At the r2SCAN+rVV10 level, NbF4 (C2/m) shows a volume per atom of 13.0 Å³ per atom. At the r2SCAN+rVV10 level, thorium diantimonide (P4/nmm) shows an enthalpy of formation of -0.93 eV atom⁻¹.